First-principles data

- Ru (0001), bare, reaction Ru(EtCp)2 → C14H17Ru* + H* (by C-H scission; Ru(EtCp)2 = bis(ethylcyclopentadienyl)ruthenium) at a full inhibitor layer of butyl(dimethylamino)dimethylsilane (bound by SiMe2(nBu)(NMe2) → SiC8H20N* + ½ H2; 1.9 per nm²), less one molecule per cell,, cell footprint 1.57 nm², gas pressure set to 10 Pa: transition-state theory on rev-vdW-DF2//r2SCAN+rVV10 (remark: not checked against measurements; an unconfirmed saddle; the inhibitors move aside, over an unknown barrier; with estimated vibrations) log10 of the net rate per site in s⁻¹, ignoring competing reactions (150 °C) 0.5, log10 of the net rate per site in s⁻¹, ignoring competing reactions (250 °C) 0.1, log10 of the net rate per site in s⁻¹, ignoring competing reactions (350 °C) -0.2
- Mo (110), bare, reaction C2H5O* → C2H4O + H* at a full inhibitor layer of ethanol (bound by EtOH → C2H5O* + ½ H2; 5.9 per nm²), cell footprint 1.54 nm²: r2SCAN+rVV10 (remark: this method missed its lab check on layers' densities and losses; the initial surface has a lower form) activation barrier 0.56 eV, reaction energy (to the adsorbed products) -0.20 eV, reaction energy (to the separated products) 1.56 eV
- aminated m-HfO2(001) slab carrying bridge-bonded NH2 (3.8 nm⁻²) and bridge-bonded OH (3.8 nm⁻²), reaction MoF6 → MoF5* + F*, cell footprint 1.06 nm²: r2SCAN+rVV10 (remark: this method missed its lab check on barriers; includes a surface proton's move; other bonds change too; the slab has a lower form) activation barrier (from the adsorbed state) 0.27 eV
- Pt (111), bare, reaction C2H5O* + H2O → EtOH + OH* at a full inhibitor layer of ethanol (bound by EtOH → C2H5O* + ½ H2; 4.2 per nm²), cell footprint 1.67 nm², gas pressure set to 10 Pa: transition-state theory on rev-vdW-DF2//r2SCAN+rVV10 (remark: r2SCAN+rVV10 missed its lab check on layers' densities and losses; other bonds change too; the loss may only thin the layer) log10 of the net rate per site in s⁻¹, ignoring competing reactions (150 °C) -6.9, log10 of the net rate per site in s⁻¹, ignoring competing reactions (250 °C) -5.3, log10 of the net rate per site in s⁻¹, ignoring competing reactions (350 °C) -4.2, log10 of the net rate per site in s⁻¹, ignoring competing reactions (450 °C) -3.3